First-principles data

According to r2SCAN meta-GGA, pyrochlore V2Lu2O7 (uniaxial strain ∥ [110]: -2.4%) has a total magnetic moment per atom of 0.2 μB per atom. In the lab, unstrained V2Lu2O7 (pyrochlore, Fd-3m) shows a saturation moment per atom of 0.169 μB (4.2 K).
At the HSE12s level, AgO2F6 (space group P-1) (at 1 GPa) shows a total magnetic moment per atom of 0.1 μB per atom.
According to PBEsol+SOC, NiCoIr10 (space group I4/mmm) has a total magnetic moment per atom of 0.2 μB per atom.
At the MVS level, MnCd2I5Cl (space group Cm) (uniaxial strain ∥ [100]: -1.5%) shows a total magnetic moment per atom of 0.6 μB per atom.
According to N12-SX, FePdOTe (space group P4/nmm) has a total magnetic moment per atom of 0.9 μB per atom.
At the PBEsol+U level, Rb2MnCl5Br (space group I4mm) shows a total magnetic moment per atom of 0.3 μB per atom.
At the r2SCAN meta-GGA level, CrO (space group P42/mmc) (remark: not the ground state) shows a total magnetic moment per atom of 1.7 μB per atom.
At the GGA-PBEsol level, CoCaS2O8 (space group C2/m) shows a total magnetic moment per atom of 0.2 μB per atom.
At the GGA-PBEsol level, SnAgTi (space group F-43m) (remark: not the ground state) shows a total magnetic moment per atom of 0.2 μB per atom.
At the LAK level, CoZn3N (space group P4/mmm) shows a total magnetic moment per atom of 0.2 μB per atom.
At the r2SCAN meta-GGA level, PtCoF6 (space group R-3) shows a total magnetic moment per atom of 0.4 μB per atom.
According to DFT-LDA, GeRu2O6 (space group P-31m) has a total magnetic moment per atom of 0.0 μB per atom.
According to HSE03, Sc2NbVSi2 (space group P-4m2) (remark: doubtful) has a total magnetic moment per atom of 0.3 μB per atom.
At the DFT-LDA level, Al2Ir3Mn (space group P-3m1) shows a total magnetic moment per atom of 0.7 μB per atom.
At the GGA-PBEsol level, Mn2SrSb2 (space group P-3m1) ((0001) biaxial strain, ε = -1%) (remark: not the ground state) shows a total magnetic moment per atom of 1.3 μB per atom.
At the SCAN level, WVSe2Te2 (space group P3m1) shows a total magnetic moment per atom of 0.2 μB per atom.
According to optB86b-vdW, Sn2Mn2Ba (space group I4/mmm) (shear strain of +1.5% between the [100] and [001] directions) has a total magnetic moment per atom of 0.0 μB per atom.
At the LDA (VWN) level, BiNiIn (space group F-43m) (lattice parameters set to InNiSb values) shows a total magnetic moment per atom of 0.0 μB per atom.
At the r²SCAN+D3(BJ) level, PtVHf2 (space group Fm-3m) shows a total magnetic moment per atom of 0.3 μB per atom.
According to AM05+SOC, CoYSi2 (space group Cmcm) (lattice parameters set to LaCoSi2 values) has a total magnetic moment per atom of 0.1 μB per atom.
At the HSE06 hybrid DFT level, Cs2MoOF5 (space group I4mm) shows a total magnetic moment per atom of 0.1 μB per atom.
According to r²SCAN+SOC, MnRu3Ga2 (space group P-3m1) (on the lattice of MnNi3Ga2) has a total magnetic moment per atom of 0.4 μB per atom.
According to r2SCAN meta-GGA, ZnCo4Sc (space group F-43m) (uniaxial strain ∥ [111]: +4.5%) has a total magnetic moment per atom of 1.0 μB per atom.
At the r²SCAN+rVV10 level, MnS2 (space group R-3m) (+3.6% biaxial strain in the (0001) plane, other dimensions held) shows a total magnetic moment per atom of 1.0 μB per atom.